Computed values

Formula & Case & Method & Remark & Result \\
\hline
amorphous HfO2 with 6.7 OH per nm² & reaction O-H* + Hf(MeCp)2Me2 → O-Hf(MeCp)Me2* + MeCpH (Hf(MeCp)2Me2 = dimethylbis(methylcyclopentadienyl)hafnium) at a full inhibitor layer of acetylacetone (enol) (bound by Hacac + OH* → C5H7O2* + H2O; 3.3 per nm²), 1.19 nm² cell & r²SCAN+rVV10 & not checked against measurements; from a constrained structure, not a true saddle; one patch of a glass that a learned potential made & E$_{TS}$ relative to the separated reactants 4.12 eV; activation energy from the adsorbed state 4.82 eV; shift of the transition-state energy by the inhibitor, inhibited less uninhibited surface, each at its best site 4.17 eV \\
W(110) (clean surface) & reaction SiH3(NSi2H6) → SiH2(NSi2H6)* + H* at a full inhibitor layer of aniline (bound by aniline → C6H6N* + ½ H2; 2.7 per nm²), less one molecule per cell,, 1.48 nm² cell & rev-vdW-DF2//r²SCAN+rVV10 & not checked against measurements; from a constrained structure, not a true saddle & E$_{TS}$ relative to the separated reactants -3.59 eV; shift of the transition-state energy by the inhibitor, inhibited less uninhibited surface, each at its best site 2.40 eV \\